Simulation summary

According to r2SCAN+rVV10, the reaction O-[C2H5]* + MoCl5 → O-MoCl4* + [C2H5]Cl at a full inhibitor layer of iodoethane (bound by EtI + H* → C2H5* + HI; 4.5 per nm²), less one molecule per cell, on amorphous Al2O3 with 7.2 OH per nm² (1.11 nm² cell) (remark: not checked against measurements; one patch of a glass that a learned potential made; the slab has a lower form) has an apparent activation energy relative to the separated reactants of 0.31 eV, an activation energy from the adsorbed state of 1.03 eV, a reaction energy with the products still adsorbed, referenced to the separated reactants of -2.14 eV and an E(separated products) − E(separated reactants) of -1.77 eV.
At the rev-vdW-DF2//r2SCAN+rVV10 level, the reaction Ru(tmm)(CO)3 → Ru(tmm)(CO)2* + CO (Ru(tmm)(CO)3 = tricarbonyl(trimethylenemethane)ruthenium) at a full inhibitor layer of pivalic acid (bound by tBuCOOH + OH* → C5H9O2* + H2O; 0.7 per nm²) on SiOCH model surface of methylated a-SiO2 (2.8 Si-CH3/nm², 1.4 OH/nm²) (1.45 nm² cell) (remark: not checked against measurements; a spectator ligand has slipped on or left its metal; from a constrained structure, not a true saddle; one patch of a glass that a learned potential made; the constraint may raise the top; the slab may have a lower form; the true top may be higher) shows an apparent activation energy relative to the separated reactants of 1.97 eV, an activation energy from the adsorbed state of 2.46 eV and an inhibitor-induced shift in transition-state energy (inhibited minus uninhibited surface, each at its best site) of 0.76 eV.